DFT results

revPBE+D3 run on Al2PAs (P3m1), neutral arsenic vacancy (V_As), 36-atom supercell (remark: doubtful) finished: M_tot per cell = 0.331 μ_B, max. atomic spin moment ms = 0.065 μ_B
GGA-PBE run on PbB2GeO6 (R-3), indium incorporated on the lead sublattice (In_Pb), 1/4 substitution finished: ΔE_sub = 1.25 eV